We ran r2SCAN+D3(BJ)-ATM on a Br dopant on a F site (site 1 of 2) in CdF6Fr2K (space group No. 87) (substituted fraction x = 1/18) (remark: doubtful: it includes the strain energy of another functional's geometry) and found that its substitution energy is 2.28 eV.

We ran vdW-DF2 on the (010) BInNP surface (space group No. 8) (6.0 Å thick film) and found that its theoretical band gap is 0.70 eV.

We ran DFT (PBEsol) on a neutral Sr vacancy in Sr2AuSb (space group P4/mmm) (32-atom cell, from the pure elements) and found that its formation energy is 2.59 eV.

When the neutral Hf vacancy (7-fold site) in Hf5Sn4 (space group No. 193) (supercell size: 36 atoms) is calculated with r2SCAN meta-GGA, the mean outward shift of the defect site's first shell of neighbours is -0.116 Å and the largest shift of a host atom is 0.241 Å.

We ran r2SCAN meta-GGA on the (110) surface of RbCl2F (space group P4/mmm) (16.8 Å film) and found that its ionization potential is 6.45 eV.

We ran r2SCAN meta-GGA on a Na dopant on a Hf site in tetragonal HfO3Sr (space group No. 140) (substituted fraction x = 1/6) (remark: doubtful: the moment doesn't fit the electron count, so bands are partly filled on this k-mesh) and found that its net spin moment of the cell is 0.875 μB and its largest spin moment on one atom is 0.176 μB.

When a Lu dopant on a Ba site (7-fold site) in β-K2SO4-type Ba2O4Si (substituted fraction x = 1/8) is calculated with SOGGA11, the theoretical widest gap near the Fermi level is 4.691 eV and the theoretical gap between filled and empty levels is 0.000 eV.

We ran MACE-MPA-0 (machine-learned potential) on the (101) surface of HfZr4Zn (space group P4/mmm) (12.2 Å film) and found that its surface energy is 1.65 J/m2.

We ran optB88-vdW on ZnCdO2 (space group Cm) (remark: doubtful: it includes the strain energy of another functional's geometry) and found that its energy of mixing from ZnO and CdO in the P63mc structure is 5.854 meV/atom.

We ran DFT (PBEsol) on Ga substituting for Zn in Ca3Zn2As4 (space group C2/m) (1 in 8) and found that its substitution energy is 0.08 eV.

When the (11-20) Al5IrNi2Rh2 surface (space group No. 160) (6.2 Å thick film) is calculated with N12 (remark: doubtful), the density of states within about 0.2 eV of the Fermi level is 0.482 states/eV per atom.

When the (001) Cr surface (space group No. 223) (8.4 Å thick film) is calculated with HSE06 hybrid DFT, the density of states within about 0.2 eV of the Fermi level is 0.812 states/eV per atom.